At the r²SCAN molecular dynamics level, the recoil ejection of Cl from the surface of rearranged amorphous SiO<sub>2</sub> with free OH, then modified by adding 0.7 HCl per nm² (Cl atom 0.33 Å below the topmost atom, with 1 Cl-Si bond to the surface, 6.906 eV recoil along the outward surface normal, 1.45 nm² cell, 0 K, single trajectory) (remark: a learned potential made the glass) shows a perpendicular kinetic energy E<sub>⊥</sub> of Cl at 8.74 fs of 6.09 eV, a perpendicular kinetic energy E<sub>⊥</sub> of Cl at 17.74 fs of 4.70 eV, a perpendicular kinetic energy E<sub>⊥</sub> of Cl at 29.74 fs of 3.13 eV, a perpendicular kinetic energy E<sub>⊥</sub> of Cl at 41.74 fs of 2.02 eV, a perpendicular kinetic energy E<sub>⊥</sub> of Cl at 59.74 fs of 1.25 eV and a perpendicular kinetic energy E<sub>⊥</sub> of Cl at 80.74 fs of 0.87 eV.
At the r²SCAN molecular dynamics level, the recoil ejection of Cl from the surface of clean Al(110) surface after addition of 1.1 Cl/nm² (outward normal impulse on an outermost chlorine atom bound to 1 surface aluminum atom, recoil energy 4.867 eV, one trajectory in a 0.90 nm² simulation cell at 0 K) (remark: the fragment may still share charge with the slab where its flight was stopped) shows a perpendicular kinetic energy E<sub>⊥</sub> of Cl at 111.29 fs of 0.78 eV.